Simulation summary

Formula; Symmetry; Functional; Extinction coefficient κ of the film at a wavelength of 365 nm; Film RI at 365 nm
Al₂LaSi₂; P-3m1, No. 164; r2SCAN, with independent particles; 2.71; 3.24